| formula | space group | case | method | distance from Mg to its nearest atom (in the bulk, charge -1) [Å] | Löwdin charge of Mg (in the bulk, charge -1) [e] |
|---|---|---|---|---|---|
| aluminum phosphide (AlP) | F-43m | substitutional Mg on the Al site at the Al-core 30° Shockley partial, Burgers vector 1/6⟨112⟩, line along ⟨110⟩, glide plane (111), core structure: glide set, with its core atoms paired along the line, one defect per 15.5 Å of line | r2SCAN | 2.48 | 1.45 |